DFT results

1. Y₃NbO₇ in Cmcm, No. 63, +0.8% (001) biaxial strain: DFT-r2SCAN harmonic mean of the directional hole effective masses 2.013 m_0, E(ε) − E(0) 1.491 meV per atom, average in-plane stress (tensile positive) 2.254 GPa
2. Ti₃V₃MoCo in R3̄, No. 148: DFT-r2SCAN density of states within about 0.4 eV of the Fermi energy 1.092 states/eV per atom